{"compound": "HfTiPtSe6", "space_group": "P3m1", "method": "DFT-r2SCAN", "remark": "doubtful: the gap is so narrow that the bands may be crossed or inverted", "calculated lowest direct bandgap [eV]": 0.215}
{"compound": "CaO₄Ru", "space_group": "I4₁/a", "system": "+1% (001) biaxial strain, out-of-plane dimension fixed", "method": "DFT-HSE06", "calculated lowest direct bandgap [eV]": 2.235, "maximum local spin moment [Bohr magnetons]": 0.949, "E(ε) − E(0) [meV atom⁻¹]": 1.585, "average in-plane normal stress (+ tensile, − compressive) [GPa]": 1.898}
{"compound": "Br₂CaHg", "space_group": "R3̄m", "method": "HISS", "calculated lowest direct bandgap [eV]": 4.177}
{"compound": "Ga2BP3", "space_group": "Cmc21", "method": "rSCAN", "calculated lowest direct bandgap [eV]": 1.797}
{"compound": "ordered In₀.₇₅Al₀.₂₅Bi", "space_group": "P4̄m2", "system": "lattice fixed to that of In₃AlSb₄", "method": "B1WC", "remark": "doubtful: the run may have ended in a false, metastable or unconverged electronic or spin state", "calculated lowest direct bandgap [eV]": 0.414}
{"compound": "ordered Sn₀.₅Ge₀.₅O₂", "space_group": "Cmmm", "method": "DD-PBE0", "calculated lowest direct bandgap [eV]": 3.305}
{"compound": "O₈TiZn₆", "space_group": "Fm3̄m", "system": "uniaxial strain ε = +1.5% along [111]", "method": "DFT-HSE06", "calculated lowest direct bandgap [eV]": 3.256}
{"compound": "AgCl₆CsFrIn", "space_group": "F4̄3m", "method": "N12-SX", "calculated lowest direct bandgap [eV]": 2.203}